With DFT-PBEsol, we obtain for Al2TiHf3C2 (space group #156) a bulk modulus of 142 GPa.
With DFT-HSE06, we obtain for AlPtY2 (space group #38) (on the lattice of La2PtAl) a theoretical band gap of 0.00 eV.